Calculated properties

MACE-MPA-0 (machine-learned potential) run on tetragonal CaMnSi [No. 129], (100)-oriented surface, 9.8-Å-thick slab finished: surface energy γ = 1.11 J/m²
r2SCAN meta-GGA run on monoclinic ordered CdSe0.5Te0.5 [No. 3], neutral selenium vacancy defect (VSe) (site 2 of 2), 24-atom simulation cell, with respect to the elemental phases finished: E_form = 3.11 eV
DFT (PBEsol) run on ScAl3O6 [Cm], neutral O vacancy (next to 2 Al and 1 Sc), 30-atom cell, from the pure elements finished: E_form = 6.38 eV
PET-MAD-S 1.6 (machine-learned potential) run on trigonal SnSi5C6 [No. 156] finished: formation energy from the elements = -0.06 eV per atom
DFT (PBEsol) run on CoSO [P3m1], neutral B interstitial, 27-atom cell finished: electronic density of states near the Fermi level (within about 0.4 eV) = 0.626 states/eV per atom
PBE+D4 run on tetragonal BaAl4 [No. 139], neutral aluminum vacancy defect (VAl) (4-fold site), Ba-rich case, periodic cell with 25 atoms (remark: doubtful: it includes the strain energy of another functional's geometry) finished: E_form = 1.05 eV
DFT (PBE) run on Au2CuSn3 [R-3c], (11-20) surface, 11.1 Å film (remark: doubtful) finished: electronic density of states near the Fermi level (within about 0.2 eV) = 0.462 states/eV per atom
r2SCAN meta-GGA run on Al3P2As, (100) film, about 8 Å thick ({110} on the underlying cubic axes), with Sb for the outermost As finished: IP = 5.77 eV
DFT (PBE) run on monoclinic SrMn2O4 [No. 15], neutral strontium vacancy defect (VSr), 28-atom simulation cell, with respect to the elemental phases finished: E_form = 7.01 eV
GFN1-xTB (tight binding) run on Si4GeSn3 [P2] finished: incompressibility = 69 GPa
DFT (PBEsol) run on orthorhombic SnGeSi [No. 44], (100)-oriented surface, slab thickness 8.2 Å, H-passivated finished: slab thickness between the outermost non-H nuclei = 6.442 Å, d_min (non-H atoms only) = 2.387 Å
DFT (PBE) run on rhombohedral Ta2MoN3 [No. 155] (remark: doubtful: it includes the strain energy of another functional's geometry) finished: excess enthalpy over a mechanical mixture of P-6m2 MoN and P-6m2 TaN = -3.654 meV/atom